Simulation summary

At the B3LYP-D4/C-PCM with no outer waters level, [Pb(C2H4NO2)2] in aqueous solution (distorted seesaw, singlet, ligand bound by 2 amine N and 2 carboxyl O; ligand, in any protonation state: glycinate) shows a N-H bond distance (most positive H) of 1.022 Å, a ZPVE of 364.4 kJ/mol and a coordination number of lead of 4.

According to B3LYP-D4/C-PCM with no outer waters, aqueous [Pd(C2H8N2)2]²⁺ (square planar, singlet, ligand bound by 4 amine N; ligand, in any protonation state: ethylenediamine) has a N-H bond distance (most positive H) of 1.024 Å, a ZPVE of 612.3 kJ/mol and a coordination number of palladium of 4.

At the B3LYP-D4/C-PCM with no outer waters level, [Cu(C6H18N4)]⁺(aq) (roughly tetrahedral, singlet, ligand bound by 4 amine N; ligand, in any protonation state: triethylenetetramine) shows a N-H bond distance (most positive H) of 1.022 Å, a ZPVE of 693.9 kJ/mol and a coordination number of copper of 4.